DFT results

| crystal | symmetry | functional | random phase approximation (RPA) bulk modulus B [GPa] | measured |
|---|---|---|---|---|
| 3C-SiC | F-43m | the RPA on the bulk modulus (on r2SCAN's orbitals) | 224 | bulk modulus = 224 GPa (β (cubic)) |